LaPtGaN in #129
functional: HSE03
density of states within about 0.2 eV of the Fermi level: 0.266 states/eV per atom

Pt5Au in P4/mmm
functional: PBEsol
density of states within about 0.2 eV of the Fermi level: 1.441 states/eV per atom

Ti4AgAl3 in Pmmm
functional: SOGGA
density of states within about 0.2 eV of the Fermi level: 0.982 states/eV per atom

ZrCu2Hg in #225
functional: PBEsol+SOC
density of states within about 0.2 eV of the Fermi level: 0.333 states/eV per atom
mean Fermi velocity: 5.393 10⁵ m/s

Ta2Mn3Si in #166
functional: PBEsol
density of states within about 0.2 eV of the Fermi level: 0.958 states/eV per atom
spin polarisation near the Fermi level: 51.40 %
shear modulus (Hill average): 121.7 GPa
Young's modulus (Hill average): 314.6 GPa
elastic constant C11: 407.3 GPa
elastic constant C12: 192.3 GPa

MnFe2Ga3 in #65
functional: HSE03
density of states within about 0.2 eV of the Fermi level: 0.360 states/eV per atom
spin polarisation near the Fermi level: -45.10 %
largest spin moment on one atom: 4.051 μB

Ca2Pt3Cu in R-3m
functional: WC
density of states within about 0.2 eV of the Fermi level: 0.571 states/eV per atom

Ta2Zr2GeSi in P4mm
functional: HISS+SOC
density of states within about 0.2 eV of the Fermi level: 0.399 states/eV per atom

MgLaScCd in F-43m, +2% uniaxial strain along [100]
functional: PBEsol
density of states within about 0.2 eV of the Fermi level: 1.223 states/eV per atom
mean Fermi velocity: 2.399 10⁵ m/s
energy relative to the unstrained cell: 1.621 meV/atom
uniaxial stress, positive in tension: 1.066 GPa

NbNi2 in #63, +1.6% biaxial strain in the (001) plane
functional: LAK
density of states within about 0.2 eV of the Fermi level: 0.596 states/eV per atom

V2Tl in #139, on the lattice of Nb2Tl
functional: r2SCAN
density of states within about 0.2 eV of the Fermi level: 0.860 states/eV per atom
mean Fermi velocity: 3.101 10⁵ m/s

Hf2CrIn in #123
functional: HSE06
density of states within about 0.2 eV of the Fermi level: 0.368 states/eV per atom
mean Fermi velocity: 4.570 10⁵ m/s
shear modulus (Hill average): 44.10 GPa
Young's modulus (Hill average): 118.4 GPa
elastic constant C11: 225.8 GPa
elastic constant C12: 73.97 GPa

PbMoF6 in #166, on the lattice of BaMoF6
functional: PBEsol
density of states within about 0.2 eV of the Fermi level: 1.014 states/eV per atom
spin polarisation near the Fermi level: 100 %
largest spin moment on one atom: 1.249 μB

Y6Al2C in Fm-3m
functional: HSE06
remark: doubtful: the average over energy may be far from the value at the Fermi level itself, and can even change the other way
density of states within about 0.2 eV of the Fermi level: 0.577 states/eV per atom

W3Ti in #40, on the lattice of W3Mo
functional: optB88-vdW
remark: doubtful
density of states within about 0.2 eV of the Fermi level: 0.923 states/eV per atom

NiAs-type scandium monotelluride, +2% biaxial strain in the (11-20) plane
functional: HISS
density of states within about 0.2 eV of the Fermi level: 0.481 states/eV per atom
mean Fermi velocity: 4.958 10⁵ m/s
energy relative to the unstrained cell: 8.041 meV/atom
mean in-plane stress, positive in tension: 2.503 GPa

LaPtAs in #187
functional: HSEsol
density of states within about 0.2 eV of the Fermi level: 0.264 states/eV per atom
mean Fermi velocity: 3.972 10⁵ m/s

Hg2Pd3 in C2/m
functional: HISS
density of states within about 0.2 eV of the Fermi level: 0.293 states/eV per atom

Ti3In in #139
functional: rSCAN
density of states within about 0.2 eV of the Fermi level: 0.816 states/eV per atom
mean Fermi velocity: 2.684 10⁵ m/s

trigonal barium disilicide in #164
functional: LDA
density of states within about 0.2 eV of the Fermi level: 0.363 states/eV per atom
mean Fermi velocity: 5.945 10⁵ m/s

Sn2O in #164
functional: LAK
remark: doubtful: it relaxed to a cell whose proportions differ from the given one's by over 8%
density of states within about 0.2 eV of the Fermi level: 0.328 states/eV per atom
mean Fermi velocity: 11.14 10⁵ m/s

Sc2C (discandium carbide) in #164, +1% biaxial strain in the (0001) plane, other dimensions held
functional: r2SCAN
density of states within about 0.2 eV of the Fermi level: 0.812 states/eV per atom
mean Fermi velocity: 2.179 10⁵ m/s
energy relative to the unstrained cell: 2.889 meV/atom
mean in-plane stress, positive in tension: 2.464 GPa

HfTe in #187, at 8 GPa
functional: PBEsol
density of states within about 0.2 eV of the Fermi level: 0.108 states/eV per atom

Hf2ZrCu in #123
functional: r2SCAN
density of states within about 0.2 eV of the Fermi level: 0.768 states/eV per atom
mean Fermi velocity: 2.805 10⁵ m/s
Drude plasma energy (mean over directions): 3.078 eV
Drude plasma energy (in the basal plane): 3.440 eV
Drude plasma energy (along c): 2.182 eV
resistivity times mean free path, ρλ (mean over directions): 19.27 10⁻¹⁶ Ω m²

Zr3NiO in Cmcm, +1.5% biaxial strain in the (010) plane, other dimensions held
functional: HLE17
density of states within about 0.2 eV of the Fermi level: 0.758 states/eV per atom

Lu2PtO2 in #139
functional: MS2
remark: doubtful
density of states within about 0.2 eV of the Fermi level: 0.035 states/eV per atom

BaMn2SbAs in #107
functional: LDA
remark: not the ground state
density of states within about 0.2 eV of the Fermi level: 0.789 states/eV per atom
spin polarisation near the Fermi level: -16.72 %
largest spin moment on one atom: 1.911 μB

Hf2GaN in #160, at 2.5 GPa
functional: HSE06
density of states within about 0.2 eV of the Fermi level: 0.289 states/eV per atom
mean Fermi velocity: 6.033 10⁵ m/s

ordered La3As1.5P0.5 in #8
functional: PBEsol
density of states within about 0.2 eV of the Fermi level: 0.908 states/eV per atom

Ga3Al2N2Sb3 in #160
functional: r2SCAN
density of states within about 0.2 eV of the Fermi level: 0.201 states/eV per atom

V3CuN in #221, on the lattice of Co3CuN
functional: PBEsol
density of states within about 0.2 eV of the Fermi level: 0.842 states/eV per atom

ScB2 (scandium diboride) in #191, on the lattice of AlB2
functional: PBEsol
density of states within about 0.2 eV of the Fermi level: 0.277 states/eV per atom
mean Fermi velocity: 6.416 10⁵ m/s
shear modulus (Hill average): 280.6 GPa
Young's modulus (Hill average): 659.0 GPa
elastic constant C11: 735.1 GPa
elastic constant C12: 121.5 GPa